Calculated properties

r2SCAN+D3(BJ) gives NbNBr (Pmn21) (+1.5% uniaxial strain along [100], other dimensions held) a ⟨dNN⟩ of 2.132 Å, a shortest N–neighbor distance in the first coordination shell of 1.863 Å and a largest N–ligand distance in the first coordination shell of 2.077 Å.
PBE predicts that Al4C2Ge (R3m) has a cell volume per atom of 15 Å³ per atom.
PET-MAD-S 1.6 (machine-learned potential) gives PbSi4CGe4 (Cm) a K0 of 83 GPa.
r²SCAN predicts that NbWTi2O8 (Cm) has an electronic DOS in a window of about ±0.4 eV centered on the Fermi energy of 0.150 states/eV per atom.